Simulation summary

DFT-r2SCAN predicts that the (100) surface of cubic zinc rhodium oxide (ZnRh₂O₄) (Fd3̄m) (remark: may be polar) has a surface energy of 1.91 J/m².

DFT-r2SCAN gives the (112̄0) surface of hexagonal Ba₃Ir(CN)₃ (P6₃/m) a surface energy of 0.53 J/m².

DFT-r2SCAN gives the (112̄0) surface of hexagonal Hf₅Sn₃B (P6₃/mcm) a surface energy of 1.58 J/m².

DFT-r2SCAN gives the (010) surface of monoclinic RhSbAs (P2₁/c) a surface energy of 1.13 J/m².

DFT-r2SCAN gives the (131) surface of ScPt2Si (Cmcm) a surface energy of 1.69 J/m².

DFT-r2SCAN gives the (110) surface of tetragonal Ba₄InBi₄ (P4₂/nmc) a surface energy of 0.29 J/m².

DFT-r2SCAN gives the (101) surface of Ag2HgGeSe4 (I-42m) a surface energy of 0.25 J/m².

DFT-r2SCAN predicts that the (301) surface of tetragonal Ba₈La (I4/mmm) has a surface energy of 0.32 J/m².

DFT-r2SCAN gives the (001) surface of monoclinic sodium triniobate (NaNb₃O₈) (P2₁/c) a surface energy of 0.69 J/m².

DFT-r2SCAN predicts that the (211) surface of cubic Sc₄OsPt₃ (Im3̄m) has a surface energy of 1.75 J/m².

DFT-r2SCAN gives the (110) surface of tetragonal CaMnPF (P4/nmm) (remark: may be polar) a surface energy of 1.72 J/m².

DFT-r2SCAN predicts that the (101̄4) surface of rhombohedral SrZrP₂ (R3̄m) has a surface energy of 0.62 J/m².

r²SCAN+rVV10 predicts that the (310) surface of cubic antimony (Sb) (Im3̄m) (remark: perhaps lowered by a distortion) has a surface energy of 0.20 J/m².

DFT-r2SCAN predicts that the (100) surface of orthorhombic CoNiSi (Pnma) has a surface energy of 2.12 J/m².

r²SCAN+rVV10 gives the (0001) surface of trigonal silicon telluride (Si₂Te₃) (P3̄1m) a surface energy of 0.16 J/m².

r²SCAN+rVV10 predicts that the (112̄0) surface of rhombohedral ordered CdTe₀.₈S₀.₂ (R3m) has a surface energy of 0.35 J/m².

DFT-PBEsol gives the (112̄1) surface of trigonal BaIn₂Ge₂ (P3̄m1) a surface energy of 0.60 J/m².

DFT-PBEsol predicts that the (010) surface of orthorhombic Nb₅Ge₄ (Pnma) has a surface energy of 1.76 J/m².

DFT-r2SCAN predicts that the (101) surface of orthorhombic perovskite SrNbO₃ has a surface energy of 1.40 J/m².

r²SCAN+rVV10 predicts that the (101̄2) surface of trigonal Rb₂Cd₂Si₂O₇ (P3̄1m) has a surface energy of 1.00 J/m².

DFT-r2SCAN predicts that the (111) surface of cubic Y₂HgO₄ (Fd3̄m) has a surface energy of 1.04 J/m².

DFT-r2SCAN predicts that the (111̄) surface of monoclinic Ba₆AgO₂ (C2/c) (remark: perhaps lowered by a distortion) has a surface energy of 0.26 J/m².

r²SCAN+U gives the (111) surface of chrysoberyl-type beryllium chromite (remark: may be polar) a surface energy of 2.09 J/m².

DFT-r2SCAN gives the (310) surface of cubic Mo₇Tc (Im3̄m) a surface energy of 3.33 J/m².